Simulation summary

1. glassy IGTO (In:Ga:Sn = 63:20:17): r²SCAN with HSE06's shift (remark: a learned potential made the glass) n(633 nm) 2.088
2. amorphous La61Al39 oxynitride with 49% N: r²SCAN (remark: a learned potential made the glass) total dielectric constant (electronic + ionic) 23.3